DFT results

formula & case & functional & remark & result \\
\hline
decomposition of CH3CH2I* into CH3CHI* and H* over Rh(111) with MeCp preadsorbed at 1.9 × 10¹⁴ cm⁻² & supercell area of 1.57 nm² & harmonic transition-state theory on rev-vdW-DF2 & this method missed its lab check on clean surfaces' barriers; any barrier to entering the layer is left out; only an estimate, as no saddle converged; further bonds break past the saddle & decadic logarithm of the reactive sticking coefficient at 300 °C in the absence of blocking by the layer 0.0 \\
the reaction Al(CH3)2Cl* → Al(CH3)Cl* + CH3* on Al-terminated γ-TiAl(110) precovered with 17.5 Al per nm² & 1.37 nm² cell & harmonic transition-state theory on rev-vdW-DF2 & this method missed its lab check on clean surfaces' barriers; the barrier may be too high, as the path starts above the reactants' lowest state; may be too fast, as any rise to the separated fragments isn't counted & log10 γ at 300 °C, γ = reaction probability per gas-surface collision -0.4 \\
reaction Ru(cymene)(tmm)* → Ru(tmm)* + cymene* on Ru(0001) precovered with 5.0 H per nm² & 1.59 nm² cell, cymene: p-cymene, tmm: trimethylenemethane & harmonic transition-state theory on optB88-vdW//rev-vdW-DF2 & the same calculation in rev-vdW-DF2 missed its lab check on clean surfaces' barriers; the search may have missed a lower arrangement of the layer; any barrier to entering the layer is left out; the saddle is mainly another motion than the bond's breaking; may be too fast, as any rise to the separated fragments isn't counted & decadic logarithm of the reactive sticking coefficient at 300 °C in the absence of blocking by the layer -0.1 \\
reaction Ir(C2H4)2(Cp)* → Ir(C2H4)(Cp)* + C2H4* on Ir(211) precovered with 7.7 CO per nm² & supercell area of 1.82 nm² & harmonic transition-state theory on rev-vdW-DF2 & this method missed its lab check on clean surfaces' barriers; any barrier to entering the layer is left out; may be too fast, as any rise to the separated fragments isn't counted & decadic logarithm of the reactive sticking coefficient at 300 °C in the absence of blocking by the layer 0.0 \\